monoclinic RuTiHf₂N₄ (P2/m); MACE-MPA-0 (machine-learned potential); volume: 10.7 Å³ per atom
orthorhombic Ga₄PAs₂Bi (Amm2); PET-OMAD-S (machine-learned potential); formation energy: -0.17 eV per atom
Ru2FePd5 (I4/mmm); HSEsol (remark: not the ground state); magnetic moment: 1.23 μB per atom
trigonal Zn₂HgS₂Te (P3m1); PET-MAD-S 1.6 (machine-learned potential); lowest optical phonon at the zone centre (negative if imaginary): 13.97 cm⁻¹
monoclinic Ru₄As₆BiP (Cm); HSEsol; calculated band gap: 0.72 eV
rhombohedral TiSHI (R3m); r²SCAN+D3(BJ); lowest optical phonon at the zone centre (negative if imaginary): 132.1 cm⁻¹
Ca2SCl2 (R-3m); PET-OMat-S+D3(BJ) (machine-learned potential); bulk modulus: 27 GPa
ZrV3B4 (Pmm2); PBEsol; formation energy: -0.79 eV per atom